{"compound": "magnesium aluminum oxide spinel", "system": "iron interstitial (Fe_i)", "method": "r2SCAN with HSE06 band edges", "remark": "a lower state may be missing; such peaks were too low in GaN", "peak photon energy emitted if hole capture by the +1 charge state is radiative [eV]": 3.58}
{"compound": "Li2Sn5", "space_group": "P4/mbm", "system": "r2SCAN structure", "method": "PBEsol + Boltzmann transport with a constant mean free path", "remark": "not checked against measurements", "Δρ_⊥/ρ_0 (orbital, averaged over three axes, Bλ = 100 T·nm) [%]": 8.5, "Δρ_⊥/ρ_0 (orbital, averaged over three axes, Bλ = 1000 T·nm) [%]": 120, "longitudinal orbital magnetoresistance Δρ/ρ at Bℓ = 100 T nm, averaged over three axes [%]": 4.1, "longitudinal orbital magnetoresistance Δρ/ρ at Bℓ = 1000 T nm, averaged over three axes [%]": 47}
{"compound": "bare Mo(110)", "system": "band of the C-H stretch of CH bonded to two C and Mo (2 modes per cell) at the reacting site after the step C5H5* → C5H4* + H* (earlier: Cp is adsorbed alone), 1.1 nm² cell", "method": "DFT-PBEsol", "remark": "the product may have lower forms", "⟨d⟩ of the stretching bonds [Å]": 1.094}
{"compound": "HfO2", "space_group": "Pca21", "system": "Ta on Hf's site next to Zr on Hf's site, charge 0, spin 1/2, about C1 symmetry, nucleus: Hf with 7 O at 2.04 to 2.24 Å, 3.5 Å from the atom with the most spin", "method": "DD-PBE0 on HSE06 geometries", "remark": "hardly checked against measurements for such a metal; the electron may be partly the host's own; the isotropic part lacks core polarization", "Hf-177 isotropic HFCC [MHz]": 8.05, "axial part (A∥ − A_iso)/2 of the ¹⁷⁷Hf hyperfine tensor [MHz]": 0.27}
{"compound": "a Si dangling bond (backed by three Si) near the interface of HfO2 on Si(001)", "system": "0.6 Å into the Si from interface 1, the upper (001) face of Si against HfO2, total charge +1, reaction: Si-H → bare Si + H in a nearby bond", "method": "r2SCAN + transition-state theory with a kT/h prefactor", "remark": "one path at one site in one model; the same calculation in HSE06 missed its lab check", "decadic logarithm of the ZPVE-corrected rate constant of the reverse reaction in s⁻¹ at 125 °C": 1.8, "decadic logarithm of the ZPVE-corrected rate constant of the reverse reaction in s⁻¹ at 400 °C": 6.6}
{"compound": "amorphous-phase Co35W65", "system": "melt-quenched, aligned starting moments", "method": "DFT-PBEsol", "remark": "not fully relaxed; a learned potential made the glass", "typical Co–Co nearest-neighbor distance [Å]": 2.39, "characteristic distance from Co to its nearest W neighbour [Å]": 2.42, "typical W–W nearest-neighbor distance [Å]": 2.61}
{"compound": "non-crystalline In–Ga–Zn oxide with [In]:[Ga]:[Zn] = 3:1:1", "system": "Zn atom (bonded to 4 O; 3.52 Å from the defect) at an O vacancy (charge 0; the missing O was bonded to 4 In; nearest metals In at 1.9 Å, In at 2.3 Å, In at 2.6 Å, In at 2.6 Å and In at 2.8 Å)", "method": "DFT-r2SCAN", "remark": "such values missed their lab check; a learned potential made the glass; it may ionize in a larger cell; the sign means little, as η is near 1", "nuclear quadrupole coupling constant C_Q of ⁶⁷Zn [MHz]": 13.8, "quadrupole asymmetry parameter η": 0.93}
{"compound": "B-doped silica glass with B/Si = 4/15 (simulated as Si30B8O72)", "system": "reaction Si-O + H2 → Si-H + H-O of one molecule with one Si-O bond, averaged over 3 representative bonds", "method": "r2SCAN on r2SCAN+rVV10 geometries", "remark": "the same calculation in r2SCAN+rVV10 missed its lab check on reaction energies; the glass is a bond-switching model", "reaction energy ΔE referenced to the isolated molecule and the bare glass, negative if favorable [eV]": 1.48}
{"compound": "interstitially incorporated In in amorphous Ga2O3", "system": "ensemble mean over amorphous models, lowest-energy site in each", "method": "DD-PBE0 on r2SCAN geometries", "remark": "not checked against measurements; a learned potential made the glass; charge or spin leaves the guest in some cells; an electronic state is unsure; this method may prefer other sites; a charge between them is left out, as it didn't stay on the guest", "trap level E_t − E_v (+3/+1) [eV]": 3.72}
{"compound": "reaction Ru(cymene)(tmm)* → Ru(CH2C(CH)CH2)(cymene)* + H* on Ru(0001) precovered with 1.9 tmm per nm²", "system": "1.59 nm² cell, cymene: p-cymene, tmm: trimethylenemethane", "method": "RPBE//rev-vdW-DF2", "remark": "the barrier may be too low, as DFT didn't follow the whole path; the clean surface's value is doubtful; it binds differently on the clean surface", "transition-state energy relative to that on the clean surface, both referenced to the gas phase [eV]": 1.48}
{"compound": "TiN(111) with 1 ML O in the next-layer N positions and H on one third of the O", "system": "band of the Si-O stretch of O bonded to Si and three Ti (mixed with the symmetric Ti-O stretch of O bonded to Si and three Ti; one mode per cell) at the reacting site after the step O-H* + SiMe3(NMe2) → O-SiMe3* + HNMe2, A_cell = 0.9 nm²", "method": "DFT-PBEsol", "remark": "not checked against measurements; an idealized termination; the product may have lower forms", "per-cell infrared absorption intensity for light polarized normal to the surface [km/mol]": 84}
{"compound": "interstitial hydrogen in amorphous indium titanium oxide (In:Ti = 5:1)", "system": "155-atom cell, configuration 6, Fermi energy at the conduction band edge, ½H2 reference", "method": "HISS", "remark": "a learned potential made the glass; not checked against measurements", "defect formation energy at the lowest-energy site, q = +1 [eV]": -0.93, "minimum E_form over sites (q = -1, non-hydride structures omitted at q = -1) [eV]": 0.33}
{"compound": "one Sr atom on a free-standing octahedral (1T) HfSe2 monolayer missing one Se atom from the upper face and a nearest Se atom from the lower face", "method": "r2SCAN+rVV10", "remark": "this method missed its lab check; the empty opening is metastable", "E_sheet + E_free atom − E_sheet+atom at the most stable site [eV]": 3.25, "energy at the penetration transition state, referenced to the free atom [eV]": -1.67, "energy change on moving one Sr atom from the bulk to its most stable site [eV]": -1.27, "energy relative to bulk Sr at the transition state for passing through [eV]": 0.31, "relative energy of the deepest site (zero: adatom on pristine sheet) [eV]": 0.21, "transition-state energy of through-layer migration, adatom on the pristine layer as reference [eV]": 1.79}
{"compound": "α-cristobalite SiO2(101) at a hydroxyl coverage of 4.9 nm⁻² (one OH per silanol Si)", "system": "reaction O-Ge(OMe)3* + Se(SiMe3)2 → O-Ge(OMe)2(Se(SiMe3))* + SiMe3(OMe) (ligand swap with a co-reactant; following O-H* + Ge(OMe)4 → O-Ge(OMe)3* + MeOH; the grafted Ge is bonded to one O of the surface), lateral cell size 1.63 nm²", "method": "r2SCAN+rVV10", "remark": "not checked against measurements", "reaction barrier with respect to the adsorbed initial state [eV]": 0.77, "transition-state energy relative to the separated reactants [eV]": 0.11, "reverse barrier from the adsorbed products [eV]": 1.59, "overall ΔE‡ including the desorption step (greatest rise from any state to any that follows it) [eV]": 0.77}
{"compound": "gas-phase DI channel e⁻ + LaCl3(CO) → 2e⁻ + LaCl2(CO)⁺ + Cl", "method": "CCSD(T)//ωB97X-D3(BJ)", "remark": "not checked against measurements", "thermochemical onset at 0 K [eV]": 11.15}
{"compound": "zinc-blende GaAs", "space_group": "F-43m", "system": "Cu on Ga's site next to Si on Ga's site, charge -1, atom: Si with 4 As at 2.37 to 2.41 Å, part of the defect", "method": "PBEsol ΔSCF on r2SCAN geometries", "remark": "such values missed their lab check; one k-point can split like atoms by about 0.3 eV; the frozen core may make Si's shifts 10 to 20% too large; less sure, as charge may have moved towards the hole", "Si 2p core-level shift with respect to Si_Ga in the +1 charge state [eV]": -0.56}
{"compound": "H-passivated Si(001)-2×1", "system": "reaction GeH3SiH3(g) + H* → GeH3* + SiH4(g) (exchange with a surface group; the molecule's Ge atom gives one of its own H atoms to the leaving group, and takes the surface's) at a surface Ge atom next to Si, lateral cell size 2.36 nm²", "method": "transition-state theory on HSE06-D3(BJ)//r2SCAN+rVV10", "remark": "not checked against measurements", "common logarithm of the rate coefficient in s⁻¹ for reaction from the adsorbed state at T = 800 °C": 6.4, "common logarithm of the rate coefficient in s⁻¹ for reaction from the adsorbed state at T = 1000 °C": 7.5}
{"compound": "conversion of adsorbed HCOOH to adsorbed HCOO plus adsorbed hydrogen on Ir(111) covered beforehand by 1.9 hfac per nm²", "system": "1.61 nm² cell, hfac: hexafluoroacetylacetonate", "method": "harmonic transition-state theory on r2SCAN+rVV10//rev-vdW-DF2", "remark": "the same calculation in rev-vdW-DF2 missed its lab check on clean surfaces' barriers; any barrier to entering the layer is left out", "common logarithm of the reaction probability per surface collision from the gas phase at 300 °C, layer blocking not included": 0.0}
{"compound": "wurtzite AlN with Mg on 25% of the cation sites and Zr on 25% of the cation sites, with the dopants filling whole columns along c", "system": "stress-free, Al24Mg12Zr12N48 cell, lowest unconstrained path found for polarization reversal in 48 formula units", "method": "DFT-PBEsol", "remark": "not checked against measurements", "polarization reversal barrier [meV per formula unit]": 34.6}
{"compound": "aqueous cleavage of the Ge-O bond of GeH(GeH3)2-OH (a cluster model of germanium) by water", "system": "in neat water with 3 additional explicit waters, associative route", "method": "ωB97M-V/SMD//B3LYP-D4", "remark": "this method missed its lab check; in ωB97M-V/SMD it lies below a neighboring minimum, so is no barrier from that side", "ΔG(separated reactants → TS1) for Ge-O formation with 2 H transfers at 25 °C [kJ mol⁻¹]": 98.5, "Gibbs free energy of TS2 (Ge–O bond cleavage with 2 H transfers) relative to the separated reactants at 25 °C [kJ mol⁻¹]": 98.6}
{"compound": "reaction of H3PO4 with SiF3–OSiH3 (model compound for SiO2) that cleaves the Si–O linkage in aqueous solution", "system": "6 additional explicit water molecules, 1 M etchant, associative mechanism", "method": "ωB97M-V/SMD//B3LYP-D4", "remark": "this method missed its lab check", "free energy of adduct intermediate IM3 with respect to the isolated reactants at 25 °C [kJ mol⁻¹]": 19.3, "ΔG(isolated reactants → Si–O cleavage TS4) at 25 °C [kJ mol⁻¹]": 42.0, "relative Gibbs energy of the post-reaction complex (25 °C, separated reactants as zero) [kJ mol⁻¹]": 29.1}
{"compound": "non-crystalline In–Ga–Zn oxide with [In]:[Ga]:[Zn] = 10:1:1", "system": "O atom (bonded to 3 In and 1 Ga; 2.46 Å from the defect) at an O vacancy holding two H (charge +2; as one H on metal and a hydroxyl; the missing O was bonded to 2 In and 1 Ga; nearest metals Ga at 1.8 Å, In at 2.0 Å, In at 2.3 Å, In at 3.2 Å and In at 3.5 Å)", "method": "HSE06 on r2SCAN geometries", "remark": "such values missed their lab check; a learned potential made the glass", "C_Q(¹⁷O) [MHz]": -4.17}
{"compound": "ScF3(100) at its fivefold site", "system": "ligand transfer F* + BCl3 → Cl* + BFCl2, which hands Cl to a top Sc atom (originally bonded to 5 F; already with 1 Cl in place of as many F), 1.62 nm² cell", "method": "HSE06-D3(BJ)//r2SCAN+rVV10", "remark": "r2SCAN+rVV10 missed its lab check on barriers; a higher saddle may lie on the way; a lower path may exist; other bonds change too; the barrier may be largely the molecule's release from another site; the product has a lower form; the saddle covers only part of the step; the saddle may be that of another motion", "E_a,overall (largest rise from any state to a later one, incl. desorption) [eV]": 1.47}
{"compound": "AlN(10-10), with one NH2 on each top Al and one H on each top N", "system": "Ga atom (bonded to 3 C, and to N of the surface) of intact adsorbed GaMe3, coverage 1.08 per nm²", "method": "HSE06 ΔSCF on r2SCAN+rVV10 geometries", "remark": "its lab check passed, but had no case like this; its calibration, in a metal, may not carry over", "BE(Ga 2p3/2) relative to E_vac of the surface prior to adsorption (single-line experimental calibration) [eV]": 1120.22}